Computed values

| formula | system | functional | remark | only stable charge state within the gap of amorphous InGaZn4O7 [e] |
|---|---|---|---|---|
| a-Al2O3/a-InGaZn4O7 interface with a nearby oxygen vacancy | 3.0 Å into the amorphous Al2O3 from interface 1, at a site bonded to 3 Al | HISS | one site in one model; shallow levels aren't counted; the defect moves or rebonds away from this site; a lower structure may be missing | 2 |